Computed values

formula, system, functional, remark, log10 k_uni (s⁻¹) in the high-pressure limit at 200 °C, log10 k_uni (s⁻¹) in the high-pressure limit at 300 °C, log10 k_uni (s⁻¹) in the high-pressure limit at 400 °C
the gas-phase reaction SnH3(NH2) → SnH2 + NH3, -, transition-state theory on PBE0-D3(BJ), not checked against measurements, -8.3, -4.5, -1.8
gas-phase reaction Ti(tBu)(NMe2)3 → TiH(NMe2)3 + Me2C=CH2, -, transition-state theory on CCSD(T)//PBE0-D3(BJ), not checked against measurements, -4.1, -1.1, 1.0
gas-phase reaction InH2(CF3) → InH + CHF3, -, transition-state theory on CCSD(T)//PBE0-D3(BJ), not checked against measurements, -9.9, -5.8, -2.9
the gas-phase reaction SnH3(iPr) → SnH4 + propene, -, transition-state theory on ωB97M(2)//PBE0-D3(BJ), not checked against measurements, -25.9, -19.0, -14.1
the gas-phase reaction Sn(OEt)2 → SnH(OEt) + MeCHO, -, transition-state theory on ωB97M(2)//PBE0-D3(BJ), not checked against measurements; the saddle lies below the separated products, -1.4, 1.2, 3.0
gas-phase reaction Sn(tBu)(NMe2)3 → SnH(tBu)(NMe2)2 + MeN=CH2, -, transition-state theory on PBE0-D3(BJ), not checked against measurements, -12.2, -7.8, -4.6
the gas-phase reaction Ta(iPr)F4 → TaHF4 + propene, -, transition-state theory on ωB97M-V//PBE0-D3(BJ), not checked against measurements, -2.9, -0.2, 1.7
gas-phase reaction GeMe3(NHiPr) → GeHMe3 + HN=CMe2, -, transition-state theory on ωB97M-V//PBE0-D3(BJ), not checked against measurements, -19.9, -14.2, -10.1
gas-phase reaction GaH2(NMe2) → GaH + HNMe2, -, transition-state theory on ωB97M-V//PBE0-D3(BJ), not checked against measurements, -14.3, -9.3, -5.9
gas-phase reaction GaMe2(NEt2) → GaMe2(NHEt) + C2H4, -, transition-state theory on PBE0-D3(BJ), not checked against measurements, -17.0, -11.6, -7.8
gas-phase reaction AsH2(hmds) → AsH + SiMe3(NHSiMe3), hmds: bis(trimethylsilyl)amido, transition-state theory on ωB97M(2)//PBE0-D3(BJ), not checked against measurements; the products need a change of spin, -7.2, -3.6, -1.1
gas-phase reaction SnCl3(NHiPr) → SnCl3(NH2) + propene, -, transition-state theory on ωB97M-V//PBE0-D3(BJ), not checked against measurements, -20.1, -14.2, -10.0
gas-phase reaction SiHMe(OEt)2 → SiHMe(OH)(OEt) + C2H4, -, transition-state theory on ωB97M-V//PBE0-D3(BJ), not checked against measurements, -15.9, -10.8, -7.1
gas-phase reaction TiH(OtBu)3 → Ti(OtBu)2 + tBuOH, -, transition-state theory on PBE0-D3(BJ), not checked against measurements; the saddle lies below the separated products; the products need a change of spin, -12.2, -7.5, -4.2
gas-phase reaction GeMe3(NHEt) → GeMe3(NH2) + C2H4, -, transition-state theory on ωB97M-V//PBE0-D3(BJ), not checked against measurements, -16.6, -11.4, -7.7
gas-phase reaction AsH2(OMe) → AsH3 + HCHO, -, transition-state theory on ωB97M(2)//PBE0-D3(BJ), not checked against measurements, -19.9, -14.1, -10.1
the gas-phase reaction MgEt2 → MgHEt + C2H4, -, transition-state theory on CCSD(T)//PBE0-D3(BJ), not checked against measurements, -2.8, -0.1, 1.9
gas-phase reaction Pb(NEtMe)2 → Pb(NHMe)(NEtMe) + C2H4, -, transition-state theory on ωB97M-V//PBE0-D3(BJ), not checked against measurements, -14.5, -9.6, -6.1
gas-phase reaction SiMe3(NEt2) → SiHMe3 + EtN=CHMe, -, transition-state theory on PBE0-D3(BJ), not checked against measurements, -23.7, -17.3, -12.8
gas-phase reaction TaCl4(NHMe) → TaHCl4 + HN=CH2, -, transition-state theory on PBE0-D3(BJ), not checked against measurements; the saddle lies below the separated products, -8.6, -4.9, -2.2
gas-phase reaction BiH2(OMe) → BiH + MeOH, -, transition-state theory on ωB97M(2)//PBE0-D3(BJ), not checked against measurements; the products need a change of spin, -3.5, -0.5, 1.6
the gas-phase reaction TiCl3(OiPr) → TiCl3(OH) + propene, -, transition-state theory on ωB97M(2)//PBE0-D3(BJ), not checked against measurements, -7.1, -3.4, -0.8
gas-phase reaction AlMe2(OMe) → AlHMe2 + HCHO, -, transition-state theory on CCSD(T)//PBE0-D3(BJ), not checked against measurements; the saddle lies below the separated products, -8.7, -4.8, -2.1
gas-phase reaction BiH2(NEt2) → BiH + HNEt2, -, transition-state theory on CCSD(T)//PBE0-D3(BJ), not checked against measurements; the products need a change of spin, -0.9, 1.6, 3.3